Calculated properties

| Crystal | Space group | Case | Method | Remark | Result |
|---|---|---|---|---|---|
| TaNb2Mo3 | Cmmm | Hf substituting for Mo (next to 4 Mo and 4 Nb), 1 in 12 | DFT-r2SCAN | - | substitution energy 0.5 eV |
| TmNiSb | F-43m | - | DFT-r2SCAN | - | density of states N(E) averaged over approximately EF ± 0.2 eV 2.906 states/eV per atom; mean carrier speed at the Fermi energy 0.465 10⁵ m/s; spin polarization near EF -93.76 %; largest atomic spin magnetic moment 1.708 μ_B |
| orthorhombic Ir-Rh-Al compound Ir₅RhAl₆ | Cmmm | neutral Rh antisite on the Ir site (site 2 of 3), 36-atom supercell, elemental reference states | PET-OMAD-S (machine-learned potential) | - | formation enthalpy -0.4 eV |
| tetragonal Rb₂MgCl₂Br₂ | I4/mmm | - | SevenNet-0+D3(BJ) (machine-learned potential) | - | average volume per atom 30 Å3/atom |
| tetragonal Cs₄TeHI | I4mm | neutral Cs vacancy defect (next to 1 H), cell size N_atoms = 35 | r2SCAN+D3(BJ)-ATM | - | total spin moment ms of the cell 1 μ_B; largest atomic spin magnetic moment 0.214 μ_B |
| monoclinic titanium aluminum tantalum carbide TiAlTa₂C₄ | P2/m | - | HSE12s | - | density of states N(E) averaged over approximately EF ± 0.4 eV 0.163 states/eV per atom |
| orthorhombic Zr₄VC₂N₃ | Imm2 | neutral Zr vacancy defect (site 4 of 4), 30-atom supercell, elemental reference states | PET-MAD-S 1.6 (machine-learned potential) | - | formation enthalpy 3.1 eV |
| orthorhombic La-Au-In compound LaAuIn | Pnma | - | DFT-r2SCAN | - | density of states N(E) averaged over approximately EF ± 0.4 eV 0.658 states/eV per atom |
| tetragonal Ti-Ag compound Ti₂Ag | I4/mmm | As incorporated on the Ti sublattice, 1-in-18 replacement | DFT (LDA) | - | density of states N(E) averaged over approximately EF ± 0.4 eV 0.882 states/eV per atom |
| Mg5Pd | P4/mmm | neutral Mg vacancy (site 2 of 3), 24-atom cell, Pd-rich | DFT-HSE06 | doubtful: it includes the strain energy of another functional's geometry | formation enthalpy 1.2 eV |
| monoclinic gallium chloride GaCl | C2/m | sheet, 2-layer | HSE06+D3 | - | valence band maximum below the vacuum level 5.1 eV |
| monoclinic SnPtS₃Se | Cm | As incorporated on the Se sublattice (next to 3 Sn), 1-in-6 replacement | r2SCAN+D3(BJ)-ATM+SOC | doubtful: it includes the strain energy of another functional's geometry | substitution energy 1.9 eV |